Computed values

Compound; System; Theory; Ni–N(NH3) distance [Å]; min. Ni–water bond length [Å]; d_max(Ni–OH2) [Å]
[Ni(NH₃)(H₂O)₅]3+ in water; spin-1/2 octahedral complex; B3LYP-D4/C-PCM with no outer waters; 1.881; 1.916; 2.033